DFT results

With DFT-r2SCAN, we obtain for gadolinium gallium nitride (Gd₃GaN) in Pm3̄m a formation energy of -1.01 eV per atom.
Calculations on yttrium scandium molybdenum oxide (Y₇Sc₂₄MoO₄₈) in R3̄ with DFT-r2SCAN yield a formation energy of -3.77 eV per atom.
With r2SCAN+rVV10, we obtain for Lu₂GeTe in R3̄m a formation energy of -1.27 eV per atom.
With DFT-r2SCAN, we obtain for molybdenum platinum phosphide (Mo₂PtP) in C2/m a formation energy of -0.34 eV per atom.
With DFT-r2SCAN, we obtain for Ca₄OF₆ in P4₂/nmc a formation energy of -4.03 eV per atom.
With r2SCAN+rVV10, we obtain for Bi₃Te₂Se in P3̄m1 a formation energy of -0.28 eV per atom.
With optB86b-vdW, we obtain for lead selenide (PbSe₃) in P2₁/m a formation energy of -0.19 eV per atom.
With DFT-PBEsol, we obtain for scandium germanide (Sc₁₁Ge₁₀) in I4/mmm a formation energy of -0.90 eV per atom.
With DFT-HSE06, we obtain for GaGeSbO₆ in P4₂nm a formation energy of -1.66 eV per atom.
Calculations on Al₃BC in P6₃/mmc with DFT-r2SCAN yield a formation energy of -0.19 eV per atom.
With DFT-r2SCAN, we obtain for cobalt tin boride (Co₃SnB) in Pm3̄m a formation energy of 0.02 eV per atom.
With DFT-HSE06, we obtain for yttrium telluride (Y₂Te₅) in Cmcm a formation energy of -1.19 eV per atom.
Calculations on Cs₂SnAs₂Se₆ in P3̄ with vdW-DF3-opt2 yield a formation energy of -0.57 eV per atom.
With DFT-r2SCAN, we obtain for barium cerium oxide (Ba₄Ce₂O₇) in Cmce a formation energy of -3.06 eV per atom.
Calculations on calcium nickel boride (CaNi₄B) in P6/mmm with DFT-r2SCAN yield a formation energy of -0.28 eV per atom.
With DFT-r2SCAN, we obtain for BaCaGdNbO₆ in P222 a formation energy of -3.31 eV per atom.
With r2SCAN+rVV10, we obtain for Ag2MgGeO4 in Pc a formation energy of -1.51 eV per atom.
Calculations on ThIr5 in P6/mmm with DFT-r2SCAN yield a formation energy of -0.46 eV per atom.
With DFT-r2SCAN, we obtain for kesterite copper magnesium tin sulfide a formation energy of -0.73 eV per atom.
With B3LYP, we obtain for copper gold sulfide (CuAu₃₁S₁₆) in R3̄m a formation energy of -0.28 eV per atom.
With DFT-r2SCAN, we obtain for hexagonal palladium monotelluride a formation energy of -0.35 eV per atom. Experimentally, PdTe (P63/mmc) has a formation enthalpy of -37.7 kJ/mol, or -0.195 eV/atom (kotulskite, 298.15 K).
Calculations on lithium nickel iron oxide (LiNiFeO₄) in C2/c with r2SCAN+U yield a formation energy of -1.42 eV per atom.
Calculations on hafnium carbide (Hf₈C₅) in R3̄m with DFT-r2SCAN yield a formation energy of -0.88 eV per atom.
With DFT-r2SCAN, we obtain for AgAlTeS in I2₁2₁2₁ a formation energy of -0.64 eV per atom.